Calculations on Sc4Se3STe2 (space group C2) with r2SCAN yield a mean electron effective mass of 0.62 m_e.

With PBEsol, we obtain for rhombohedral Ba3La4O9 (space group R-3) a mean electron effective mass of 0.46 m_e.